HSE06 gives BeCd$_3$S$_4$ in P$\bar{4}$3m, #215 a calculated min. direct gap of 2.790 eV.

PET-MAD-S 1.6 (machine-learned potential) gives In$_2$Ga$_3$As$_4$Sb in R3m, #160 an atomic volume of 26.3 Å^3/atom.

HSE06 gives TaNiCu$_4$ in F$\bar{4}$3m, #216 (cell parameters taken from TaPtCu$_4$) a calculated energy gap of 0.00 eV.

r2SCAN-L predicts that Hf$_4$Al in I4/m, #87 has an atomic volume of 20.9 Å^3/atom.